DFT results

## O vacancy near the SiO2/4H-SiC(1-100) interface, 0.4 Å into the amorphous SiO2 from interface 1, at a site bonded to 2 Si
TASK results
remark: one site in one model; its rebonding leaves an atom further out short of a bond; involves a charge that breaks a bond of the interface's own; the same calculation in HSE06 missed its lab check
spacing of the (q/q−1) and (q+1/q) charge transition levels, U_eff = ε(q/q−1) − ε(q+1/q), at q = 0: 2.71 eV
spacing of the (q/q−1) and (q+1/q) charge transition levels, U_eff = ε(q/q−1) − ε(q+1/q), at q = -1: 0.67 eV